Simulation summary

WC run on Ti₅Hf₂N₇ (No. 12), ordered, space group C2/m, 43% unlike pairs (remark: doubtful: it includes the strain energy of another functional's geometry) finished: energy relative to the C2/m order with 52% unlike pairs = -5.651 meV/atom